Simulation summary

B2GP-PLYP-D3(BJ)//ωB97X-D3(BJ) predicts that gas-phase negative ion formation via e⁻ + GaCl₂(PH₃) → GaCl(PH₃) + Cl⁻ (remark: not checked against measurements) has a thermodynamic threshold energy at 0 K of -1.18 eV.

r2SCAN on r2SCAN+rVV10 geometries predicts that a surface Si atom (bonded to Si and 2 Ge, and to Mo of the adsorbate; 0.1 Å below the adsorbate-free surface's top heavy atom) beside the adsorbed product of the step Si-H* + MoO2Cl2 → Si-MoO2Cl* + HCl on Si₀.₅Ge₀.₅(100)(2×1) surface with one hydrogen atom bonded to each end of every dimer (adsorbate coverage of 0.82 per nm²) (remark: one random arrangement of the alloy; the product may have lower forms) has a Bader effective charge of silicon in the ground state of 0.07 e and a Q_Bader of Si (final state, incl. core-hole charge) of -0.90 e.

CCSD(T)//ωB97X-D3(BJ) gives CF₃⁻ formation from gaseous AsH₂(CF₃) by electron-induced ion-pair dissociation, leaving AsH₂⁺ (remark: not checked against measurements) a thermodynamic threshold energy at 0 K of 10.28 eV.

ωB97M-V//ωB97X-D3(BJ) predicts that the separation of the isolated, weakly bound cluster anion CHF₂Cl⁻ into CHF₂ and Cl⁻ (remark: not checked against measurements) has a D(0 K) of 0.57 eV.

transition-state theory on r2SCAN+rVV10 predicts that the reaction C2H3O2* + H2O → AcOH + OH* at a full inhibitor layer of acetic acid (bound by AcOH + OH* → C2H3O2* + H2O; 3.4 per nm²) on a-SiO₂ slab with 4.1 surface OH per nm² (1.45 nm² supercell, gas pressure 10 Pa) (remark: this method missed its lab check on layers' densities and losses; one patch of a glass that a learned potential made; the slab has a lower form) has an Arrhenius activation energy for desorption of the gaseous product at 250 °C of 0.50 eV, a log10 A (s⁻¹) for desorption of the gaseous product at 250 °C of 16.4 and a log10 of the rate coefficient for desorption of the gaseous product in s⁻¹ at 250 °C of 11.5.

rev-vdW-DF2 gives the reaction SiI2CH2CHCH2* → SiICH2CHCH2* + I* on Si-terminated NiSi2(111) (remark: not checked against measurements) an energy of reaction with all species adsorbed separately of -0.34 eV.

r2SCAN+rVV10 predicts that the reaction [C2H5O]* + HfI4 → I* + [C2H5O]HfI3 at a full inhibitor layer of ethanol (bound by EtOH → C2H5O* + ½ H2; 6.7 per nm²), less one molecule per cell, on bare W(110) surface (1.48 nm² surface unit cell) (remark: not checked against measurements; a lower path may exist; from a constrained structure, not a true saddle; the reference layer relaxed to a lower form; the top may be a constrained point on the way into the layer) has a TS energy relative to separated reactants of 1.05 eV.

r2SCAN-D4//PBE0-D3(BJ) predicts that the gas-phase reaction Al(N(CH3)2)2Br → AlH(N(CH3)2)Br + CH3NCH2 (remark: the same calculation in ωB97M-V missed its lab check on main-group barriers; the saddle lies below the separated products) has an activation enthalpy ΔH‡ at 298 K, one step of 159.3 kJ/mol.

r2SCAN on HSE06 geometries predicts that substitutional La on the Hf site (La_{Hf}) in HfZrO₄ in Pc (polar orthorhombic phase, Hf and Zr in alternate (001) planes, charge +2, spin 3/2, about C1 symmetry, nucleus: O with 2 Hf at 2.14 to 2.19 Å, 1 O at 2.29 Å and 1 Zr at 2.31 Å, with the most spin) (remark: a lower, rearranged state exists; the defect's images may have set the spin's place; in a test radical the isotropic part was over 25% off the all-electron value) has an isotropic ¹⁷O hyperfine constant A_iso of -28.7 MHz and an A_dip(¹⁷O) (A∥ = A_iso + 2A_dip) of -28.8 MHz.

RPBE//rev-vdW-DF2 predicts that Al(Me-amd)(CH3) adsorbed on Al-terminated RuAl(100) (Me-amd: N,N'-dimethylacetamidinate) (remark: the same calculation in rev-vdW-DF2 missed its lab check) has a formation energy taking Al(s), CH₄(g), NH₃(g) and H₂(g) as the reference states of 5.09 eV.

optB88-vdW//rev-vdW-DF2 predicts that Rh(C₂H₅)F(a) → RhF(a) + C₂H₅(a), RhAl(110), Al/Rh termination (remark: this method puts whole depositions too far uphill) has an energy of reaction with all species adsorbed separately of 0.71 eV.

r²SCAN predicts that zinc blende Al0.75Sc0.25N with Lu on 2.08% of the cation sites (stress-free, one quasi-random Al35Sc12LuN48 cell) (remark: not checked against measurements) has a cell parameter a of 4.512 angstrom.